Calculations on CaTa4Se8 in R-3m with r2SCAN yield a N(EF) of 0.52 per eV per atom.